Compound; Symmetry; Case; Functional; Remark; Result
monoclinic ordered Zn0.125Cd0.125Hg0.75S0.5Te0.25Se0.25; Cm; -; Stillinger-Weber (force field); -; volume per atom 27.1 Å³/atom
Ti2InN; P63/mmc; Co substituting for Ti, 1 in 16; HSE; doubtful: it includes the strain energy of another functional's geometry; substitutional energy 1.96 eV
cubic In2Si2O7 (indium disilicate); Fd-3m; Nb_Si defect, 1 out of 8; GGA-PBEsol; -; substitutional energy 1.60 eV
monoclinic ordered Sc0.5Ga0.5N(0 1 0); C2/m; 6.2 Å thick film; r2SCAN+rVV10; doubtful: the cells may differ in a second way, such as a distortion that only some of them made, so their differences needn't come from the stated change; ionisation energy 4.25 eV
tetragonal Ti2CrSi2; P4/mbm; -; LDA; -; volume per atom 13.5 Å³/atom
orthorhombic Ba2InGaO5; Ima2; Zn_Ga defect, 1 out of 4; r²SCAN; doubtful: it includes the strain energy of another functional's geometry; substitutional energy 2.99 eV
rhombohedral Ti3N; R-3c; Sn_Ti defect, 1 out of 24; r2SCAN+SOC; -; DOS within ~0.4 eV of EF 0.698 states/eV per atom
tetragonal ScHf2Pt2; P4/mbm; Mg_Sc defect, 1 out of 6; SG4; -; DOS within ~0.4 eV of EF 0.851 states/eV per atom
tetragonal Co2PtPd; P4/nmm; -; PBEsol+DMFT; -; "max. long-lived d moment (PM state) 1.549 Bohr magnetons; largest unscreened (instantaneous) d-shell local moment 1.871 Bohr magnetons; quasiparticle mass enhancement 3.404"
Ni6Zn2Ge; -; film, in (10-10) orientation,, ca. 12 Å thick, in the ordered crystal's own setting, outermost Ni sites occupied by Pt; GGA-PBEsol; -; "mean nearest-neighbor separation 2.406 Å; z_max − z_min of the atomic positions 10.29 Å; minimum distance d_min from a substitution site to any atom in the rest of the slab 2.561 Å"
SrInP; -; film, in (100) orientation,, ca. 7 Å thick, in the ordered crystal's own setting, outermost Sr sites occupied by Ba; WC; doubtful; DOS within ~0.2 eV of EF 0.403 states/eV per atom
TiMo6; Fmmm; (100) surface, 6.3 Å film; GGA-PBEsol; doubtful; DOS within ~0.2 eV of EF 1.369 states/eV per atom
GdNbO4; C2/c; (110) surface, 14.4 Å film; SevenNet-0 (machine-learned potential); -; γ_surf 0.95 J/m2
Nb6Mn5Ru; Immm; neutral Nb vacancy (next to 6 Mn, 6 Nb and 2 Ru), 24-atom cell; r²SCAN; doubtful: the average over energy may be far from the value at the Fermi level itself, and can even change the other way; DOS within ~0.4 eV of EF 0.630 states/eV per atom
trigonal La3P2S(11-20); P-3m1; 8.4 Å thick film; HSE; -; DOS within ~0.2 eV of EF 0.367 states/eV per atom
V2WSi2; -; film, in (100) orientation,, ca. 10 Å thick, in the ordered crystal's own setting, outermost V sites occupied by Mo; GGA-PBEsol; -; electron work function 4.72 eV
ScIn; P4/mmm; Hf substituting for Sc, 1 in 16; PET-OMAD-S (machine-learned potential); -; substitutional energy 0.71 eV
TmIn3; Pm-3m; (111) surface, 5.3 Å film; r²SCAN; doubtful: the cell isn't fully relaxed; total magnetic moment per atom 0.38 Bohr magnetons per atom
rhombohedral BiFeO3; R3c; Be substituting for Bi, 1 in 8; PBEsol+DMFT; -; "max. long-lived d moment (PM state) 4.637 Bohr magnetons; largest unscreened (instantaneous) d-shell local moment 4.673 Bohr magnetons"
trigonal ordered Ba0.5Ca0.5AuAs; P-3m1; neutral Ba_i defect, pure-element reservoirs, 24-atom supercell; MACE-MPA-0 (machine-learned potential); doubtful: a label or description may not fit the structure that was computed; ΔEf 2.03 eV
monoclinic YLuSi2; Pm; -; AM05; -; DOS within ~0.4 eV of EF 0.510 states/eV per atom
rhombohedral ordered ScP0.5As0.5; R-3m; -; GGA-PBEsol; -; volume per atom 18.9 Å³/atom
monoclinic Co2Ag2Cu3; Cm; -; BLYP; -; "DOS within ~0.4 eV of EF 0.717 states/eV per atom; spin polarisation near the Fermi level -57.19 %; largest local magnetic moment (spin contribution) 1.562 Bohr magnetons"
monoclinic NbCo2Te3; P2_1/m; neutral V_Co defect (9-fold site), pure-element reservoirs, 24-atom supercell; LDA; doubtful: it includes the strain energy of another functional's geometry; ΔEf 0.55 eV